Simulation summary

Compound & Space group & Case & Theory & Remark & Result \\
\hline
copper dialuminide & I4/mcm, #140 & helium interstitial migration, at 1 bar He, parallel to [001] (fastest direction), dilute-solution model ignoring compound formation & r²SCAN+rVV10 + harmonic transition-state theory on rescaled r²SCAN geometries and vibrations & not checked against measurements & log10 permeability in atoms/(m·s) at 100 °C -24.0; log10 permeability in atoms/(m·s) at 400 °C -6.1; log10 permeability in atoms/(m·s) at 800 °C 2.2 \\
nickel & Fm-3m, #225 & fluorine interstitial migration, ferromagnetic host exposed to F2 at 1 bar, treated as a dilute solid solution with no compound phases & r²SCAN + harmonic transition-state theory on rescaled RPBE geometries and vibrations & not checked against measurements; this functional tends to overestimate metals' moments & log10 permeability in atoms/(m·s) at 100 °C -6.8; log10 permeability in atoms/(m·s) at 400 °C 4.4; log10 permeability in atoms/(m·s) at 800 °C 9.7 \\
AlIr & Pm-3m, #221 & sulfur interstitial migration, p(S2) = 1 bar, dilute-solution approximation, compound formation neglected & r²SCAN + harmonic transition-state theory & not checked against measurements; the real crystal is probably full of vacancies, unlike this ideal one; the small cell strains the interstitial, raising its energy; the small cell strains the saddle, raising its energy & log10 permeability in atoms/(m·s) at 100 °C -78.6; log10 permeability in atoms/(m·s) at 400 °C -35.9; log10 permeability in atoms/(m·s) at 800 °C -16.0 \\
tantalum nitride & P-6m2, #187 & fluorine interstitial migration, fastest diffusion direction [001], 1 bar F2, dilute limit assumed, compound formation neglected & PBEsol + harmonic transition-state theory on rescaled r²SCAN geometries and vibrations & not checked against measurements; a lower path may have been missed & log10 permeability in atoms/(m·s) at 100 °C -43.7; log10 permeability in atoms/(m·s) at 400 °C -16.3; log10 permeability in atoms/(m·s) at 800 °C -3.5 \\
AlOs & Pm-3m, #221 & boron interstitial migration, p(B2H6) = p(H2) = 1 bar, assuming a dilute solution and no compound formation & PBEsol + harmonic transition-state theory on rescaled r²SCAN geometries and vibrations & not checked against measurements & log10 permeability in atoms/(m·s) at 100 °C -7.9 \\
tungsten & Im-3m, #229 & helium interstitial migration, He partial pressure 1 bar, ideal dilute solution model, compounds not considered & RPBE + harmonic transition-state theory on rescaled r²SCAN geometries and vibrations & not checked against measurements; rough, as the barrier is comparable to kT & log10 permeability in atoms/(m·s) at 100 °C -73.1; log10 permeability in atoms/(m·s) at 400 °C -33.3; log10 permeability in atoms/(m·s) at 800 °C -14.8 \\
titanium disilicide & Fddd, #70 & phosphorus interstitial migration, in its equilibrium configuration P kicks out a host Si and occupies its site, along the fastest diffusion direction [100] (a shortest, c longest), P2 pressure of 1 bar, assuming a dilute solution and no compound formation & RPBE + harmonic transition-state theory on rescaled r²SCAN geometries and vibrations & not checked against measurements; a lower, broken-up form of the interstitial isn't counted; one saddle of the network is mostly a move of host atoms, with an assumed prefactor; an unconverged hop may be higher & log10 permeability in atoms/(m·s) at 100 °C -7.2; log10 permeability in atoms/(m·s) at 400 °C 3.4; log10 permeability in atoms/(m·s) at 800 °C 8.4 \\
cobalt monosilicide & P213, #198 & oxygen interstitial migration, p(H2O) = p(H2) = 1 bar, assuming a dilute solution and no compound formation & RPBE + harmonic transition-state theory on rescaled r²SCAN geometries and vibrations & not checked against measurements & log10 permeability in atoms/(m·s) at 100 °C -41.9; log10 permeability in atoms/(m·s) at 400 °C -14.3; log10 permeability in atoms/(m·s) at 800 °C -1.3 \\
rhodium metal & Fm-3m, #225 & hydrogen interstitial migration, over-barrier hopping only, P_H2 = 1 bar, extrapolated from the dilute limit, compound precipitation ignored & r²SCAN+rVV10 + harmonic transition-state theory on rescaled r²SCAN geometries and vibrations & the same calculation in r2SCAN missed its lab check on activation energies & log10 permeability in atoms/(m·s) at 100 °C 10.3; log10 permeability in atoms/(m·s) at 400 °C 14.3; log10 permeability in atoms/(m·s) at 800 °C 16.2 \\
NiSi & Pnma & Cl migration by the interstitial mechanism, at rest Cl takes a site of Si and pushes that atom out, in the fastest direction, along [010], under 1 bar each of HCl and H2, as if the solution stayed dilute and no compound formed & PBEsol + harmonic transition-state theory on rescaled r²SCAN geometries and vibrations & not checked against measurements; the small cell strains the interstitial, raising its energy; the small cell strains the saddle, raising its energy; one saddle of the network is mostly a move of host atoms, with an assumed prefactor; an unconverged hop may be higher; a lower path may have been missed; reaching this path from the most stable site may cost more & log10 permeability in atoms/(m·s) at 100 °C -75.7; log10 permeability in atoms/(m·s) at 400 °C -34.3; log10 permeability in atoms/(m·s) at 800 °C -15.1 \\
ruthenium monosilicide & Pm-3m, #221 & fluorine interstitial migration, p(HF) = p(H2) = 1 bar, assuming a dilute solution and no compound formation & r²SCAN+rVV10 + harmonic transition-state theory on rescaled r²SCAN geometries and vibrations & not checked against measurements & log10 permeability in atoms/(m·s) at 100 °C -61.0; log10 permeability in atoms/(m·s) at 400 °C -25.8; log10 permeability in atoms/(m·s) at 800 °C -9.4 \\